[PET-OMat-S (machine-learned potential)] Cd₂SnSe₃S (space group Cm): Voigt–Reuss–Hill shear modulus = 11.77 GPa, modulus of elasticity (Hill average) = 30.13 GPa, frequency of the highest optical mode at Γ in the computed cell = 308.6 1/cm, alloy formation enthalpy from the I4̄2m parent compounds Cd₂SnSe₄ and Cd₂SnS₄ = 1.614 meV per atom, ν (Hill average) = 0.280, v_L (polycrystal) = 2.837 km/s
[SevenNet-0+D3(BJ) (machine-learned potential)] CsHg₄P₂As (space group P4/mmm): Voigt–Reuss–Hill shear modulus = 4.25 GPa, modulus of elasticity (Hill average) = 12.09 GPa, elastic tensor component C11 = 39.15 GPa, elastic tensor component C12 = 24.81 GPa, elastic tensor component C13 = 19.26 GPa, elastic tensor component C33 = 31.82 GPa
[MACE-MPA-0 (machine-learned potential)] Al₃GaGeSb₂Te (space group Cm): Voigt–Reuss–Hill shear modulus = 23.81 GPa, modulus of elasticity (Hill average) = 61.76 GPa, frequency of the highest optical mode at Γ in the computed cell = 308.5 1/cm, alloy formation enthalpy from the I4̄2m parent compounds Ga₄GeSb₂Te and Al₄GeSb₂Te = -1.832 meV per atom, ν (Hill average) = 0.297, v_L (polycrystal) = 4.371 km/s
[GGA-PBEsol] RbLi2F3 (space group I4/mmm): Voigt–Reuss–Hill shear modulus = 17.31 GPa, modulus of elasticity (Hill average) = 46.43 GPa, elastic tensor component C11 = 75.99 GPa, elastic tensor component C12 = 73.62 GPa, elastic tensor component C13 = 15.27 GPa
[SevenNet-l3i5 (machine-learned potential)] SrAgLiSi₂ (space group I4̄m2): Voigt–Reuss–Hill shear modulus = 25.18 GPa, modulus of elasticity (Hill average) = 64.98 GPa, elastic tensor component C11 = 79.54 GPa, elastic tensor component C12 = 27.00 GPa, elastic tensor component C13 = 42.44 GPa, elastic tensor component C33 = 86.33 GPa
[PET-OMat-S (machine-learned potential)] Mg₄Sb₅As₃ (space group P1): Voigt–Reuss–Hill shear modulus = 13.81 GPa, modulus of elasticity (Hill average) = 36.55 GPa, frequency of the highest optical mode at Γ in the computed cell = 277.8 1/cm, alloy formation enthalpy from the Pna21 parent compounds MgSb₂ and MgAs₂ = 6.900 meV per atom, ν (Hill average) = 0.323, v_L (polycrystal) = 3.679 km/s
[PET-MAD-S 1.6 (machine-learned potential)] Cs2CaGeCl6 (space group Fm-3m): Voigt–Reuss–Hill shear modulus = 15.79 GPa, modulus of elasticity (Hill average) = 39.86 GPa, elastic tensor component C11 = 58.74 GPa, elastic tensor component C12 = 12.61 GPa, elastic tensor component C44 = 12.20 GPa, ν (Hill average) = 0.263
[GGA-PBEsol] ScAlN₂ (space group Cmmm): Voigt–Reuss–Hill shear modulus = 168.2 GPa, modulus of elasticity (Hill average) = 404.6 GPa, ν (Hill average) = 0.203, v_L (polycrystal) = 10.38 km/s, aggregate shear-wave velocity V_S = 6.337 km/s